First-principles data

Q: What does SevenNet-0 (machine-learned potential) give for monoclinic intermetallic Co6AgCu in C2/m, monoclinic?
A: The E_f is 0.25 eV atom⁻¹.

Task: estimate the HSE06 result for TlSbTe2 in R-3m (at 1.5 GPa).
Answer: calculated direct band gap 0.273 eV

Q: What does r2SCAN+rVV10 give for trigonal calcium manganese iodide (Ca2MnI6) in P-31m, trigonal (P = 2 GPa)?
A: The magnetic moment is 0.56 μB/atom.

Task: estimate the SevenNet-l3i5 (machine-learned potential) result for rhombohedral Pb3HgS3Se in R3m, rhombohedral.
Answer: atomic volume 26.3 Å^3/atom